Calculated properties

Within r2SCAN+rVV10, antipolar orthorhombic Pbca Hf₀.₅Zr₀.₅O₂ with an uncompensated oxygen-vacancy concentration of 3.12% of O sites (coherent with the (111) plane of the polar phase at 0% biaxial strain, in its own most stable orientation, one SQS supercell (Hf₁₆Zr₁₆O₆₂)) is found to have a mean Bader charge of Hf of 2.72 e, a mean Bader charge of Zr of 2.55 e and a mean Bader charge of O of -1.36 e. antipolar orthorhombic (Pbca) Hf0.5Zr0.5O2 with Se on 3.12% of the anion sites (fully relaxed Hf₁₆Zr₁₆O₆₂Se₂ supercell, one special quasi-random structure) was studied in r2SCAN+rVV10, where its mean Bader charge of Hf equals 2.71 e, its mean Bader charge of Zr equals 2.67 e, its mean Bader charge of O equals -1.35 e and its mean Bader charge of Se equals -1.03 e.